First-principles data

surface-fluorinated (-111)-oriented monoclinic HfO2 (fluorine areal density 18.3 nm⁻²), surface F atom (bonded to 2 Hf; 0.4 Å below the adsorbate-free surface's top heavy atom; one of 2 alike) beside adsorbed atomic O, surface coverage 0.76 nm⁻²
functional: HSE06 ΔSCF on r2SCAN+rVV10 geometries
remark: its lab check passed, but had no case like this; the surface is metastable, as it has a lower form; a bond of the surface opens
F 1s core-level binding energy (CLBE, from the surface's pre-adsorption vacuum level, aligned to one measured peak): 692.13 eV

monoclinic ZrO2, space group P21/c, with La on 12.5% and Mo on 6.25% of cation sites, 0 GPa, Zr26La4Mo2O64 quasirandom supercell, single configuration
functional: HSE06 on r2SCAN+rVV10 geometries
remark: not checked against measurements; the monoclinic phase is strongly distorted
relative energy with respect to the ferroelectric Pca2_1 phase: -45.9 meV per formula unit

gallium zinc oxide (amorphous, 1 Ga per 1 Zn), Ga atom (bonded to 4 O; 3.20 Å from the defect) at an O vacancy with one H 2.8 Å away (charge -1; as H on metal; the missing O was bonded to 2 Ga and 1 Zn; the metals nearest to the vacant site are Ga at 1.5 Å, Zn at 1.9 Å, Ga at 2.1 Å, Zn at 3.3 Å and Ga at 3.4 Å)
functional: LAK on r2SCAN geometries
remark: such values missed their lab check; a learned potential made the glass; metals trap two of the electrons
⁷¹Ga C_Q: -18.2 MHz

gaseous TiCl3(hmds), name: (bis(trimethylsilyl)amido)trichlorotitanium
functional: ωB97M-V//ωB97X-D3(BJ)
remark: not checked against measurements
ionization energy without geometry relaxation: 9.52 eV
adiabatic IE: 8.89 eV
vertical first electron affinity: 1.83 eV
electron affinity (adiabatic): 2.61 eV
anion vertical detachment energy: 3.19 eV

the reactant complex of the gas-phase ligand exchange PtH(CH3)(CO)2 + BH3 → PtH2(CO)2 + BH2CH3, singlet
functional: ωB97X-D3(BJ)
boron–carbon distance for the bond that the reaction forms: 3.07 Å
MBO(B–C) for the bond formed during the reaction: 0.00

amorphous In-Ga-Zn oxide (In:Ga:Zn = 1:3:2), O atom (bonded to 2 Ga and 2 Zn; 3.13 Å from the defect) at an O vacancy holding two H (charge +2; as one H on metal and a hydroxyl; the missing O was bonded to 1 Ga and 3 Zn; nearest metals Zn at 1.8 Å, Zn at 1.9 Å, Ga at 2.2 Å, Zn at 2.9 Å and Ga at 3.3 Å)
functional: HSE06 on r2SCAN geometries
remark: such values missed their lab check; a learned potential made the glass
¹⁷O quadrupolar coupling constant C_Q: 3.44 MHz

a free-standing (101) film of 8 cation layers cut from polar orthorhombic (Pca21) Hf0.5Zr0.5O2, polar axis c, Hf and Zr in alternate planes, at -3% biaxial strain, bare
functional: r2SCAN+rVV10
remark: not checked against measurements; it may have no barrier to the lower form; only metastable
cation layer 1–2 spacing (numbering from the +P face): 1.870 Å
cation layer 2–3 spacing (numbering from the +P face): 1.805 Å
cation layer 3–4 spacing (numbering from the +P face): 1.819 Å
cation layer 4–5 spacing (numbering from the +P face): 1.935 Å
cation layer 5–6 spacing (numbering from the +P face): 1.972 Å
cation layer 6–7 spacing (numbering from the +P face): 1.966 Å

gas-phase ion-pair formation e⁻ + Ge(NMe2) → Ge⁻ + NMe2⁺ (rearranged) + e⁻
functional: B2GP-PLYP-D3(BJ)//ωB97X-D3(BJ)
remark: not checked against measurements
thermochemical reaction threshold ΔE(0 K): 7.84 eV

CHCCCH on the (100) surface of rhodium
functional: optB88-vdW//rev-vdW-DF2
remark: the same calculation in rev-vdW-DF2 missed its lab check
surface binding energy of the adsorbate, Eb (negative if bound): -4.74 eV
formation energy (reference species: CH4(g), H2(g)): 3.97 eV

NH2/NH-terminated amorphous Si3N4 (4.3 NH2/nm², 4.3 NH/nm²), band of the antisymmetric N-H stretch of NH2 bonded to Si (the higher in wavenumber of 2 such; one mode per cell) at the reacting site before the step N-H* + Hf(NMe2)4 → N-Hf(NMe2)3* + HNMe2, 1.2 nm² supercell
functional: DFT (PBEsol)
remark: one small patch, and a learned potential made the glass
average length of the bonds undergoing the stretching vibration: 1.022 Å

the transition state in the aqueous cleavage of the Ga-O bond of Ga(OH)2(H2O)-OZn(OH)(H2O)2 (a cluster model of an oxide of In, Ga, Zn or Sn, such as IGZO or ITO) by acid hydrolysis with H3O⁺, 3 further explicit waters, etchant at 1 mol/L, hydrolysis; at this point: Ga-O forms, Ga-O breaks and H transfer
functional: ωB97M-V/SMD//B3LYP-D4
Wiberg bond index of the Ga–O bond to the leaving group: 0.19
charge of the central Ga in Knizia's intrinsic atomic orbital scheme: 1.35 e
intrinsic atomic orbital (IAO) charge of the departing oxygen: -0.98 e
WBI(Ga–O, forming): 0.40

polar orthorhombic (Pca21) HfO2 with S on 6.25% of the anion sites, stress-free, Hf32O60S4 cell, uniform polarization reversal with oxygen crossing the cation planes, through Pbcm
functional: r2SCAN+rVV10
saddle-point volume per cation site: 33.75 Å^3
theoretical electronic band gap (at the transition state): 3.1 eV